{"compound": "K2MnV2O7", "space_group": "P-421m", "system": "(001) surface, ending in 2 K over 2 O", "method": "r2SCAN+U", "moment within spheres of topmost atoms (Mn) [μB]": 4.00}
{"compound": "AgCuAl₂Te₄ (silver copper aluminum telluride)", "space_group": "I4̄2m, tetragonal", "system": "Cu antisite on the Al site (CuAl), at the defect's most favorable μ limit", "method": "r2SCAN+rVV10 with HSE06 band edges", "remark": "further charges may be stable", "formation energy with Fermi level at valence band top (charge -2) [eV]": 1.70}
{"compound": "CsNaTe", "space_group": "P4/nmm", "system": "Te vacancy", "method": "r2SCAN+rVV10 with HSE06 band edges", "remark": "further charges may be stable", "unpaired electrons (charge +2)": 0.00, "unpaired electrons (charge +1)": 1, "unpaired electrons (charge 0)": 0.00}
{"compound": "TlYTe₂ (thallium yttrium telluride)", "space_group": "R3̄m, rhombohedral", "system": "(101̄4) slab, terminated by Te over TlY", "method": "r2SCAN+rVV10", "surface energy [J/m²]": 0.42}